Calculated properties

## 1L GaInSe3 (α-In2Se3 prototype, bottom→top Se-Ga-Se-In-Se), the polar form is the one with its fourfold metal below, in a form with the polarity reversed, on its own relaxed lattice
LDA results
remark: not checked against measurements
energy relative to the polar phase: 347.44 meV per 5-atom cell